Calculated properties

| Crystal | Symmetry | Case | Method | Remark | Result |
|---|---|---|---|---|---|
| amorphous oxide of Ga and Zn in the atomic ratio 2:1 | - | O atom (bonded to 2 Ga and 1 Zn; 3.51 Å from the defect) at interstitial H (charge -1; as a hydroxyl; nearest metals Ga at 2.5 Å, Ga at 2.5 Å, Ga at 2.6 Å, Ga at 3.0 Å and Ga at 3.1 Å) | HSE06 on r2SCAN geometries | such values missed their lab check; a learned potential made the glass; metals trap two of the electrons; includes a lasting rearrangement of the glass | C_Q (e²qQ/h) of ¹⁷O 6.06 MHz |
| wurtzite ZnO | - | Sr-on-Zn substitution, neutral, 1e20 defects/cm³ | r2SCAN + T-matrix and Boltzmann transport | this method missed its lab check | lattice thermal conductivity perpendicular to the c axis at 300 K 28.8 W m⁻¹ K⁻¹; lattice contribution to the thermal conductivity in the c direction at 300 K 31.5 W m⁻¹ K⁻¹ |
| one Zr atom filling a monovacancy 0.3 Å beneath the Ru(10-11) surface | - | - | rev-vdW-DF2 | this method missed its lab check on pure metals | substitution energy of Zr for Ru relative to bulk Zr and bulk Ru -1.51 eV; ΔE_seg (this site minus the equivalent site at 4.4 Å depth) -1.09 eV |
| α-Al2O3 | R-3c | Hf on Al's site next to La on Al's site, charge 0, spin 1/2, about C3 symmetry, nucleus: Hf with 6 O at 2.06 to 2.11 Å, part of the defect and with the most spin | PBEsol on HSE06 geometries | - | spin density integrated over the atom's Voronoi cell 0.474 electrons |